{"formula": "α-cristobalite SiO2(101) with 4.9 Si-H per nm²", "case": "reaction Ru(PhEt)(Et-chd) → Ru(PhEt)* + Et-chd (with further changes of bonds; Ru(PhEt)(Et-chd) = (1-ethyl-1,4-cyclohexadiene)(ethylbenzene)ruthenium), 1.63 nm² cell, gas at 10 Pa", "xc": "transition-state theory on rev-vdW-DF2//r2SCAN+rVV10", "remark": "this method missed its lab check on sticking probabilities; a lower path may exist; an upper limit; from a constrained structure, not a true saddle; with estimated vibrations", "Arrhenius activation energy of the reaction from the adsorbed state at 250 °C [eV]": 1.57, "log10 k_fwd (k_fwd in s⁻¹, adsorbed reactant) at 250 °C": -1.7, "log10 of the reaction probability at 250 °C": -14.7}
{"formula": "clean TiN(100) surface", "case": "reaction [C8H18O3P]* + Mo(CO)6 → [C8H18O3P]Mo(CO)5* + CO at a full inhibitor layer of octylphosphonic acid (bound by OctPO3H2 → PC8H18O3* + ½ H2; 5.0 per nm²), 1.78 nm² surface unit cell, gas-phase pressure of 10 Pa", "xc": "transition-state theory on r2SCAN+rVV10", "remark": "not checked against measurements; from a constrained structure, not a true saddle; with estimated vibrations", "Arrhenius activation energy of the reaction from the adsorbed state at 250 °C [eV]": 3.75, "base-10 logarithm of the Arrhenius A factor for reaction from the adsorbed precursor state in s⁻¹ at 250 °C": 10.6, "log10 k_fwd (k_fwd in s⁻¹, adsorbed reactant) at 250 °C": -25.5, "log10 of the reaction probability at 250 °C": -37.7}
{"formula": "amorphous HfO₂ with 6.7 OH/nm²", "case": "reaction OH* + BuSH → SBu* + H2O (BuSH = butanethiol), 1.19 nm² surface unit cell, gas-phase pressure of 10 Pa", "xc": "transition-state theory on optB88-vdW//r2SCAN+rVV10", "remark": "r2SCAN+rVV10 missed its lab check on sticking probabilities; one patch of a glass that a learned potential made", "Arrhenius activation energy of the reaction from the adsorbed state at 250 °C [eV]": 0.58, "log10 k_fwd (k_fwd in s⁻¹, adsorbed reactant) at 250 °C": 7.1, "log10(k_rev/s⁻¹) at 250 °C": 9.1, "log10 of the reaction probability at 250 °C": -1.3}
{"formula": "clean (0001) surface of ruthenium", "case": "reaction [C6H8]H* + RuO4 → [C6H8]ORuO2(OH)* at a full inhibitor layer of 1-hexyne (bound by BuCCH → C6H9* + ½ H2; 6.3 per nm²), 1.57 nm² surface unit cell, gas-phase pressure of 10 Pa", "xc": "transition-state theory on optB88-vdW//r2SCAN+rVV10", "remark": "not checked against measurements; an unconfirmed saddle; its electronic state is in doubt; the adsorbed precursor is ionized, so this holds only at about one per cell; with estimated vibrations", "Arrhenius activation energy of the reaction from the adsorbed state at 250 °C [eV]": 1.17, "log10 k_fwd (k_fwd in s⁻¹, adsorbed reactant) at 250 °C": -0.4}
{"formula": "Si(110), with one H on each top Si atom", "case": "reaction Si-H* + GeCl4 → Si-Cl* + GeHCl3, 1.25 nm² cell, gas at 10 Pa", "xc": "transition-state theory on r2SCAN+rVV10", "remark": "this method missed its lab check on sticking probabilities", "Arrhenius activation energy of the reaction from the adsorbed state at 250 °C [eV]": 1.73, "base-10 logarithm of the Arrhenius A factor for reaction from the adsorbed precursor state in s⁻¹ at 250 °C": 12.1, "log10 k_fwd (k_fwd in s⁻¹, adsorbed reactant) at 250 °C": -4.6, "log10(k_rev/s⁻¹) at 250 °C": -8.6, "log10 of the reaction probability at 250 °C": -18.4}
{"formula": "bare W(110)", "case": "reaction C4H7O* + H2O → C4H8O + OH* at a full inhibitor layer of butanoic acid (bound by nPrCOOH → C4H7O* + O* + ½ H2; 4.0 per nm²), 1.48 nm² cell, gas at 10 Pa", "xc": "transition-state theory on optB88-vdW//r2SCAN+rVV10", "remark": "r2SCAN+rVV10 missed its lab check on layers' densities and losses", "Arrhenius activation energy of the reaction from the adsorbed state at 250 °C [eV]": 0.38, "log10 k_fwd (k_fwd in s⁻¹, adsorbed reactant) at 250 °C": 8.2, "log10(k_rev/s⁻¹) at 250 °C": 3.1, "Arrhenius desorption energy E_des of the gaseous product, T = 250 °C [eV]": 1.81, "log10[k_des(product) (s⁻¹)] at 250 °C": 1.4, "log10 of the reaction probability at 250 °C": -6.5}
{"formula": "bare Cu(111)", "case": "reaction Hf(MeCp)2Me2 → C14H19Hf* + H* (by C-H scission; Hf(MeCp)2Me2 = dimethylbis(methylcyclopentadienyl)hafnium) at a full inhibitor layer of butanethiol (bound by BuSH → C4H9S* + ½ H2; 6.1 per nm²), 1.48 nm² cell, gas at 10 Pa", "xc": "transition-state theory on rev-vdW-DF2//r2SCAN+rVV10", "remark": "not checked against measurements; a surface atom is drawn up, over an unknown barrier; from a constrained structure, not a true saddle; with estimated vibrations", "Arrhenius activation energy of the reaction from the adsorbed state at 250 °C [eV]": 3.89, "log10 k_fwd (k_fwd in s⁻¹, adsorbed reactant) at 250 °C": -23.3, "log10 of the reaction probability at 250 °C": -38.5}
{"formula": "hydroxylated m-ZrO₂(1̄11), bridging OH coverage 4.5 nm⁻²", "case": "reaction O-H* + MoO2(acac)2 → O-MoO2(acac)* + Hacac (MoO2(acac)2 = bis(acetylacetonato)dioxomolybdenum), 1.33 nm² surface unit cell, gas-phase pressure of 10 Pa", "xc": "transition-state theory on HSE06-D3(BJ)//r2SCAN+rVV10", "remark": "r2SCAN+rVV10 missed its lab check on sticking probabilities; includes a rearrangement of the surface; with estimated vibrations", "Arrhenius activation energy of the reaction from the adsorbed state at 250 °C [eV]": 0.83, "log10 k_fwd (k_fwd in s⁻¹, adsorbed reactant) at 250 °C": 6.3}
{"formula": "amorphous Al2O3 with 7.2 OH per nm²", "case": "reaction C5H7O2* + H2O → Hacac + OH* at a full inhibitor layer of acetylacetone (enol) (bound by Hacac + OH* → C5H7O2* + H2O; 3.6 per nm²), 1.11 nm² cell, gas at 10 Pa", "xc": "transition-state theory on rev-vdW-DF2//r2SCAN+rVV10", "remark": "r2SCAN+rVV10 missed its lab check on layers' densities and losses; one patch of a glass that a learned potential made; the slab has a lower form; the top comes before the co-reactant splits", "Arrhenius activation energy of the reaction from the adsorbed state at 250 °C [eV]": 1.33, "log10 k_fwd (k_fwd in s⁻¹, adsorbed reactant) at 250 °C": 0.6, "log10(k_rev/s⁻¹) at 250 °C": 12.2, "log10 of the reaction probability at 250 °C": -8.9}
{"formula": "bare C54-TiSi2(001)", "case": "reaction [C2H5O]* + MoCl5 → Cl* + [C2H5O]MoCl4 at a full inhibitor layer of ethanol (bound by EtOH → C2H5O* + H*; 5.1 per nm²), 1.57 nm² cell, gas at 10 Pa", "xc": "transition-state theory on r2SCAN+rVV10", "remark": "not checked against measurements; an unconfirmed saddle; the adsorbed precursor is ionized, so this holds only at about one per cell; the slab has a lower form; with estimated vibrations", "Arrhenius activation energy of the reaction from the adsorbed state at 400 °C [eV]": 0.82, "base-10 logarithm of the Arrhenius A factor for reaction from the adsorbed precursor state in s⁻¹ at 400 °C": 10.7, "log10 k_fwd (k_fwd in s⁻¹, adsorbed reactant) at 400 °C": 4.5}
{"formula": "ZnO(0001) (wurtzite, hydroxylated, bridging OH 5.6/nm²)", "case": "reaction Ru(tmm)(CO)3 → RuC7H6O3* (in which the surface's O-H bond parts; Ru(tmm)(CO)3 = tricarbonyl(trimethylenemethane)ruthenium) at a full inhibitor layer of (dimethylamino)trimethylsilane (bound by SiMe3(NMe2) + H* → SiC3H9* + C2H7N; 2.8 per nm²), 1.44 nm² surface unit cell, gas-phase pressure of 10 Pa", "xc": "transition-state theory on rev-vdW-DF2//r2SCAN+rVV10", "remark": "not checked against measurements; the polar slab has an unscreened field; with estimated vibrations", "Arrhenius activation energy of the reaction from the adsorbed state at 250 °C [eV]": 1.91, "log10 k_fwd (k_fwd in s⁻¹, adsorbed reactant) at 250 °C": -5.4, "log10(k_rev/s⁻¹) at 250 °C": 11.5, "log10 of the forward turnover frequency in s⁻¹ at 250 °C, neglecting the reverse reaction": -16.7}
{"formula": "Mo(110), with half a layer of O in threefold hollows (2×1)", "case": "reaction MoCl5 → MoCl4* + Cl* at a full inhibitor layer of butanethiol (bound by BuSH → C4H9S* + ½ H2; 5.0 per nm²), less one molecule per cell,, 1.82 nm² cell, gas at 10 Pa", "xc": "transition-state theory on r2SCAN+rVV10", "remark": "not checked against measurements; an unconfirmed saddle; each molecule is taken to wait as the bound ion; the adsorbed precursor is ionized, so this holds only at about one per cell; the reference layer relaxed to a lower form; with estimated vibrations", "Arrhenius activation energy of the reaction from the adsorbed state at 400 °C [eV]": 0.21, "base-10 logarithm of the Arrhenius A factor for reaction from the adsorbed precursor state in s⁻¹ at 400 °C": 12.3, "log10 k_fwd (k_fwd in s⁻¹, adsorbed reactant) at 400 °C": 10.8, "log10 of the forward turnover frequency in s⁻¹ at 400 °C, neglecting the reverse reaction": 4.1}
{"formula": "amorphous MoO₃ with an OH density of 4.1 nm⁻², as a model of native Mo oxide", "case": "reaction O-H* + Ru(tmm)(CO)3 → O-Ru(CO)3(tmm·H)* (Ru(tmm)(CO)3 = tricarbonyl(trimethylenemethane)ruthenium) at a full inhibitor layer of butanethiol (bound by BuSH + OH* → C4H9S* + H2O; 4.1 per nm²), less one molecule per cell,, 1.46 nm² surface unit cell, gas-phase pressure of 10 Pa", "xc": "transition-state theory on HSE06-D3(BJ)//r2SCAN+rVV10", "remark": "not checked against measurements; from a constrained structure, not a true saddle; one patch of a glass that a learned potential made; with estimated vibrations", "Arrhenius activation energy of the reaction from the adsorbed state at 250 °C [eV]": 1.99, "log10 k_fwd (k_fwd in s⁻¹, adsorbed reactant) at 250 °C": -6.0, "log10(k_rev/s⁻¹) at 250 °C": -1.1, "log10 of the forward turnover frequency in s⁻¹ at 250 °C, neglecting the reverse reaction": -13.7}
{"formula": "amorphous Ta₂O₅ with 4.7 OH/nm²", "case": "reaction O-H* + MoCl5 → O-MoCl4* + HCl at a full inhibitor layer of ethanol (bound by EtOH + OH* → C2H5O* + H2O; 4.7 per nm²), less one molecule per cell,, 1.27 nm² surface unit cell, gas-phase pressure of 10 Pa", "xc": "transition-state theory on r2SCAN+rVV10", "remark": "not checked against measurements; a surface atom is drawn up, over an unknown barrier; from a constrained structure, not a true saddle; one patch of a glass that a learned potential made; the inhibitors move aside, over an unknown barrier; the slab has a lower form; the top may be a constrained point on the way into the layer; with estimated vibrations", "Arrhenius activation energy of the reaction from the adsorbed state at 400 °C [eV]": 1.07, "log10(k_rev/s⁻¹) at 400 °C": 5.0, "log10 of the reaction probability at 400 °C": -2.9}
{"formula": "amorphous WO₃ with an OH density of 4.1 nm⁻², as a model of native W oxide", "case": "reaction MoO2(acac)2 → MoO2(acac)* + acac* (MoO2(acac)2 = bis(acetylacetonato)dioxomolybdenum), 1.46 nm² surface unit cell, gas-phase pressure of 10 Pa", "xc": "transition-state theory on optB88-vdW//r2SCAN+rVV10", "remark": "r2SCAN+rVV10 missed its lab check on sticking probabilities; a higher saddle may lie on the way; an approximate top, which may be no true saddle; one patch of a glass that a learned potential made; with estimated vibrations", "Arrhenius activation energy of the reaction from the adsorbed state at 250 °C [eV]": 0.91, "log10 k_fwd (k_fwd in s⁻¹, adsorbed reactant) at 250 °C": 3.6, "log10(k_rev/s⁻¹) at 250 °C": 0.6, "log10 of the forward turnover frequency in s⁻¹ at 250 °C, neglecting the reverse reaction": 3.1}
{"formula": "hydroxylated (0001) face of hexagonal La₂O₃ at an areal OH density of 10.0 nm⁻²", "case": "reaction [C6H5N]H* + Hf(NMe2)4 → [C6H5N]Hf(NMe2)3* + HNMe2 (Hf(NMe2)4 = tetrakis(dimethylamido)hafnium) at a full inhibitor layer of aniline (bound by aniline + OH* → C6H6N* + H2O; 3.3 per nm²), less one molecule per cell,, 1.20 nm² surface unit cell, gas-phase pressure of 10 Pa", "xc": "transition-state theory on ωB97M-V//r2SCAN+rVV10", "remark": "not checked against measurements; the slab has a lower form; the surface has many forms, and lower ones may exist; with estimated vibrations", "Arrhenius activation energy of the reaction from the adsorbed state at 250 °C [eV]": 1.27, "log10 k_fwd (k_fwd in s⁻¹, adsorbed reactant) at 250 °C": -1.6, "log10(k_rev/s⁻¹) at 250 °C": 12.4, "log10 of the reaction probability at 250 °C": -11.7}